Calculated properties

With r²SCAN+rVV10, we obtain for AuSb2S2 [P21/m, monoclinic] a lattice constant a of 7.469 Å, a lattice constant b of 3.848 Å, a lattice constant c of 8.979 Å, a density of 7.072 g/cm³, a mean distance to the nearest neighbour of 2.516 Å and a β of the conventional cell of 113.3 °.
Calculations on a vanadium substitutional (16-fold site) in niobium (Nb) [P63/mmc, hexagonal] (1 in 36) with HSE06 hybrid DFT yield a density of states within about 0.4 eV of the Fermi level of 0.620 states/eV per atom.
Calculations on a 2D form of Pd5SnSe2 [I4/mmm, tetragonal] (1 layer) with BEEF-vdW yield a work function of 5.17 eV.
With HISS, we obtain for a V_Au^0 center in Au2GeSb [R-3m, rhombohedral] (28-atom cell) a density of states within about 0.4 eV of the Fermi level of 0.367 states/eV per atom.
Calculations on a Cs_Rb center in vacancy-ordered double perovskite rubidium hexaiodopalladate (1 in 8) with r2SCAN meta-GGA yield a substitution energy of -0.24 eV.
With HSE03, we obtain for the (001) surface of Mo3Pd2N [P4132] (6.8 Å film) (remark: doubtful: it includes the strain energy of another functional's geometry) a surface energy of 2.67 J/m².
With r2SCAN meta-GGA, we obtain for an Y_Ca center in tetragonal calcium chloride (1 in 8) a lattice constant a of 6.407 Å, a lattice constant c of 4.160 Å, a mean distance from the doped site to its 6 nearest neighbours of 2.751 Å and a change in volume per atom of -0.040 %.
Calculations on the (101) surface of SrB2C2 [I4/mcm] (8.9 Å film) with HSE06 hybrid DFT yield a surface energy of 1.27 J/m².